Simulation summary

compound; symmetry; system; method; mean electron effective mass [m_e]
HgGeS; Pmn2_1, #31; carriers: electrons; HSE06 with spin-orbit coupling where it matters, over all directions; 0.06